crystal  case  functional  remark  result
adsorbate-free W(100)  one impact of a neutral 8 eV He atom, incident along the normal, on a line that passes 0.19 Å from W 1.5 Å below the top and 0.21 Å from W 4.7 Å below the top, slab at 0 K, depths below the host's highest atom, negative above it  r2SCAN molecular dynamics  one trajectory, not a mean  distance of the incident particle from the nearest target atom 22.7 fs into the simulation 1.49 angstrom; distance of the incident particle from the nearest target atom 27.7 fs into the simulation 1.74 angstrom; distance of the incident particle from the nearest target atom 31.8 fs into the simulation 1.76 angstrom; distance of the incident particle from the nearest target atom 35.5 fs into the simulation 2.09 angstrom; distance of the incident particle from the nearest target atom 42.5 fs into the simulation 3.08 angstrom; distance of the incident particle from the nearest target atom 46 fs into the simulation 3.65 angstrom
dimerized Si(100) (2×1) with a single F chemisorbed on every dimer atom  one impact of a neutral 25 eV Ar atom, incident along the normal, aimed at a point 0.1 Å from the highest Si atom, on a line that passes 0.59 Å from F 1.5 Å above the top and 0.10 Å from Si at the top, slab at 0 K, depths below the host's highest atom, negative above it  r2SCAN molecular dynamics  one trajectory, not a mean  distance of the incident particle from the nearest target atom 42.2 fs into the simulation 2.32 angstrom; distance of the incident particle from the nearest target atom 61.6 fs into the simulation 2.23 angstrom; distance of the incident particle from the nearest target atom 103.5 fs into the simulation 3.14 angstrom; distance of the incident particle from the nearest target atom 146.3 fs into the simulation 2.75 angstrom; distance of the incident particle from the nearest target atom 215.3 fs into the simulation 3.18 angstrom; distance of the incident particle from the nearest target atom 247.4 fs into the simulation 3.51 angstrom